DFT results

| Compound | System | Theory | Remark | Result |
|---|---|---|---|---|
| w-ZnO:Mg with Mg at 41.7% of cation sites | stress-free, one quasi-random Zn28Mg20O48 cell | r2SCAN+rVV10 | not checked against measurements | lattice parameter a 3.243 Å; unit-cell edge c 5.144 Å |
| wurtzite GaN with germanium substituted on 6.25% of cation sites and a compensating cation-vacancy concentration of 2.08% of cation sites | stress-free, one quasi-random Ga44Ge3N48 cell | r2SCAN+rVV10 | not checked against measurements | lattice parameter a 3.175 Å; unit-cell edge c 5.171 Å |
| rutile-structured TiO₂ with Ti-site co-substitution of 4 In and 4 Sb per 8-f.u. supercell | lowest arrangement found, stress-free, space group P-421m, the ideal rutile cell's axes a ≤ b | DFT (PBEsol) | not checked against measurements | lattice parameter a 4.774 Å; b lattice parameter 4.774 Å; cell parameter along the c axis 3.240 Å; formula unit volume V_fu 36.93 Å3 |
| TiO₂:W (rutile, 2 W_Ti and 1 V_Ti in 8 formula units) | lowest arrangement found, stress-free, space group C2/m, the ideal rutile cell's axes a ≤ b | DFT-LDA | not checked against measurements | lattice parameter a 4.603 Å; b lattice parameter 4.603 Å; cell parameter along the c axis 2.925 Å; formula unit volume V_fu 30.98 Å3; greatest deviation of any interaxial angle from 90° 0.5 deg |